Within PBEsol, the antipolar Pbca phase of Hf0.5Zr0.5O2 with 6.25% Si substitution on the cation sublattice (clamped to the polar phase's (111) plane at -3% biaxial strain, in its own lowest orientation, one quasi-random Hf15Zr15Si2O64 cell) (remark: not checked against measurements; the monoclinic phase is strongly distorted) is found to have a relative phase energy with the monoclinic film taken as zero of 50.9 meV per formula unit.